Within TASK, an O vacancy near the interface of Al2O3 on In0.5Ga0.5As(110) (1.8 Å into the amorphous Al2O3 from interface 2, the lower (110) face of In0.5Ga0.5As against Al2O3, at a site bonded to 3 Al) (remark: one site in one model; shallow levels aren't counted) is found to have a stable charge state q for E<sub>F</sub> anywhere in the In<sub>0.5</sub>Ga<sub>0.5</sub>As band gap of 0.00 e.
Within HSE06 hybrid DFT, a substitutional Lu impurity at the Hf site in monoclinic HfO<sub>2</sub> (charge 0, spin 1/2, about C1 symmetry, nucleus: O with 2 Hf at 2.01 to 2.03 Å and 1 Lu at 2.24 Å, 2.85 Å from the atom with the most spin) (remark: a lower, rearranged state exists) is found to have a l = 1 component of the spin population in the atom's PAW sphere of 0.021 electrons.
Within r2SCAN meta-GGA, a Zn atom (bonded to 4 O at 1.96 to 2.04 Å) in amorphous In-Zn oxide (In:Zn = 1:1) (defect-free, quenched sample 6) (remark: such values missed their lab check; a learned potential made the glass) is found to have a ⁶⁷Zn NQCC (C_Q) of 15.7 MHz and an electric field gradient asymmetry parameter of 0.24.
Within r2SCAN meta-GGA, a substitutional O impurity at the C site complexed with a substitutional N impurity at the C site in 4H-SiC [P6<sub>3</sub>mc, #186] (4H polytype, -1 charge state, C1 symmetry) is found to have an average distance between the defect O atom and 2 neighboring Si atoms of 1.654 Å, an average distance between the defect N atom and 3 neighboring Si atoms of 1.770 Å and a net integrated spin magnetization of 0 μ_B.
Within optB88-vdW//rev-vdW-DF2, Al(CH<sub>3</sub>CH(CH<sub>2</sub>)CH<sub>3</sub>)Br<sub>2</sub>* ⟶ AlBr<sub>2</sub>* + CH<sub>3</sub>CH(CH<sub>2</sub>)CH<sub>3</sub>* over the Al termination of D023-type ZrAl<sub>3</sub>(110) (remark: this method puts whole depositions too far uphill) is found to have a reaction energy with each species adsorbed separately of 0.27 eV.
An O atom (neighbours Ga at 1.90 Å (which has 4 O), Ga at 1.96 Å (4 O), In at 2.13 Å (5 O)) in In-Ga-O in the amorphous phase (In:Ga at. ratio 1:1) (pristine, quenched model 8, 1 eV broadening, energies calibrated against the measured ZnO peak) was studied in LAK with a full core hole on r2SCAN geometries (remark: not checked against measurements; a learned potential made the glass), where its O K-edge absorption cross section at the 1st of 2 peaks equals 1.00 Mb and its O K-edge absorption cross section at the 2nd of 2 peaks equals 1.16 Mb.
the gas-phase dissociative electron attachment e⁻ + Ni(CO)2(NCMe) → Ni(CO)(NCMe)⁻ (rearranged) + CO (NCMe: acetonitrile) was studied in r2SCAN-D4//ωB97X-D3(BJ) (remark: not checked against measurements; the double hybrid and the other functionals disagree), where its thermodynamic threshold energy at 0 K equals 0.86 eV.
Within r2SCAN meta-GGA, an H atom (of a hydroxyl; nearest O at 0.986 and 2.78 Å; its O has Zn at 2.03 Å (which has 4 O), In at 2.28 Å (5 O), In at 2.28 Å (5 O)) at an O vacancy holding two H (charge 0; as one H on metal and a hydroxyl; the missing O was bonded to 2 In and 1 Ga; nearest metals Ga at 1.9 Å, In at 2.3 Å, In at 2.5 Å, Zn at 3.2 Å and Zn at 3.8 Å) in amorphous oxide with a metal composition of In:Ga:Zn = 5:1:6 (remark: such values missed their lab check, which had only other elements; a learned potential made the glass; it may ionize in a larger cell) is found to have a nuclear quadrupole coupling constant C_Q of ²H of 0.244 MHz and an electric field gradient asymmetry parameter of 0.02.
An In atom (bonded to 6 O at 2.07 to 2.51 Å) in amorphous oxide with a metal composition of In:Ga:Zn = 4:1:1 (quenched, defect-free, sample ID 7) was studied in r2SCAN meta-GGA (remark: such values missed their lab check, which had only other elements; a learned potential made the glass; the sign means little, as η is near 1), where its ¹¹⁵In C_Q equals 93 MHz and its electric field gradient asymmetry parameter equals 0.95.
the reaction NiCp(NO)* → Ni(Cp)* + NO* on Al/Ni-terminated NiAl(110) precovered with 22.4 Ni per nm² (0.94 nm² cell) was studied in rev-vdW-DF2 (remark: this method missed its lab check on clean surfaces' barriers; the surface itself rearranges; the layer rearranges into a higher form than its reference, and a lower one may exist), where its apparent activation energy relative to the gas-phase reactant equals -3.10 eV.
Within r2SCAN molecular dynamics, one impact of a neutral 35 eV Ar atom on clean Mo(110) surface (0° off normal, aimed 0.1 Å from the center of the most open top-layer hollow, initial line of flight 1.56 and 1.72 Å from two top Mo atoms, T<sub>sub</sub> = 0 K, depth w.r.t. the uppermost host atom (+ below, − above)) (remark: one trajectory, not a mean) is found to have a rise in potential energy 201.9 fs into the simulation of 15.12 eV and a rise in potential energy 413.6 fs into the simulation of 13.95 eV.
Within ωB97M-V//ωB97X-D3(BJ), the dipolar dissociation (DD) channel e⁻ + TaCl<sub>4</sub>(NiPr<sub>2</sub>) → Cl⁻ + [TaCl<sub>3</sub>(NiPr<sub>2</sub>)]⁺ + e⁻ (gas phase) (remark: not checked against measurements) is found to have a thermodynamic threshold energy at 0 K of 6.28 eV.
Within r2SCAN+rVV10, the reaction Si-O + HCl → Si-Cl + H-O of one molecule with one Si-O bond in amorphous MgSiO3 (at one 1.73 Å bond picked as typical, with the attacked Si bonded to 4 O, and the leaving O to 2 Si and 1 Mg at angles of 120° and 132° to the bond) (remark: this method missed its lab check on reaction energies; a learned potential made the glass; other bonds change too; the search is unsure in glasses with a metal; the molecule falls apart with no barrier) is found to have a reaction energy relative to the gas-phase molecule and the pristine glass (negative = exothermic) of 0.82 eV.
Within r2SCAN+rVV10, the etch step (*N)SiF3 + CHF3(g) → *N(CHF2) + SiF4(g) (CHF3 breaking the last Si-N back bond; once the site has reacted with 2 HF) on NH<sub>2</sub>/NH-terminated β-Si<sub>3</sub>N<sub>4</sub>(0001) (6.0 NH<sub>2</sub>/nm², 6.0 NH/nm²) (1.50 nm² supercell) (remark: not checked against measurements) is found to have a pre-reaction adsorption energy (negative = favorable) of -0.45 eV, an E(separated products) − E(separated reactants) of -0.42 eV, a rxn energy (sep. reactants → sep. products, best site found) of -0.61 eV and a ΔE<sub>rxn</sub> from isolated reactants to adsorbed products (before desorption) of -0.84 eV.
S trapped at a vacancy of W in WN [Pm-3m] (S next to 3 W and 3 N, host N displaced off the lattice sites) was studied in r2SCAN meta-GGA, where its net Bader charge of sulfur equals -0.81 e and its S Bader volume equals 17.1 Å^3.
Within r2SCAN meta-GGA, P on Ga's site in zinc-blende GaP [F-43m] (charge 0, C3v symmetry, atom: the defect's P, with 3 P as neighbours) is found to have an on-site force constant along the stiffest axis (all other atoms fixed) of 14.2 eV/Å², an intermediate principal value of the onsite force-constant tensor Φ<sub>ii</sub> (all other atoms clamped) of 14.2 eV/Å² and a minimum principal value of the onsite force-constant tensor Φ<sub>ii</sub> (all other atoms clamped) of 5.12 eV/Å².